| Compound | Space group | Functional | Result |
|---|---|---|---|
| YBi3Se4 | Pm-3m | PBEsol | density 7.888 g/cm³; mean distance to the nearest neighbour 3.006 Å; lattice constant a 6.011 Å; mean distance from Bi to its 6 nearest neighbours 3.006 Å; mean distance from Y to its 6 nearest neighbours 3.006 Å |
| Ga4AlIn3Sb8 | P3m1 | PBE | density 5.196 g/cm³; mean distance to the nearest neighbour 2.725 Å; lattice constant a 8.991 Å; lattice constant c 7.415 Å; mean distance from Al to its 4 nearest neighbours 2.699 Å; mean distance from In to its 4 nearest neighbours 2.834 Å |
| Al3GaF12 | Im-3m | PBEsol | density 3.157 g/cm³; mean distance to the nearest neighbour 1.813 Å; lattice constant a 7.358 Å; mean distance from Al to its 6 nearest neighbours 1.822 Å; mean distance from Ga to its 6 nearest neighbours 1.892 Å |
| Pb3SnTe2S2 | P4/mmm | PBE | density 7.082 g/cm³; mean distance to the nearest neighbour 3.122 Å; lattice constant a 4.434 Å; lattice constant c 12.64 Å; mean distance from S to its 6 nearest neighbours 3.143 Å; mean distance from Te to its 6 nearest neighbours 3.143 Å |
| Ba2BiPbO6 | C2/m | r2SCAN | density 8.073 g/cm³; mean distance to the nearest neighbour 2.285 Å; lattice constant a 10.59 Å; lattice constant b 6.107 Å; lattice constant c 6.146 Å; β of the conventional cell 125.5 ° |
| InGa4P5 | I-4 | PBEsol | density 4.331 g/cm³; mean distance to the nearest neighbour 2.373 Å; lattice constant a 8.726 Å; lattice constant c 5.525 Å; mean distance from P to its 4 nearest neighbours 2.393 Å |
| HfZrTi2O8 | Pm | PBEsol | density 3.718 g/cm³; mean distance to the nearest neighbour 1.893 Å; lattice constant a 6.130 Å; lattice constant b 3.851 Å; lattice constant c 9.336 Å; β of the conventional cell 90.03 ° |
| Cd2Hg2Mg3ZnSe8 | Cm | PBE | density 5.168 g/cm³; mean distance to the nearest neighbour 2.585 Å; lattice constant a 12.09 Å; lattice constant b 8.616 Å; lattice constant c 8.612 Å; β of the conventional cell 90.00 ° |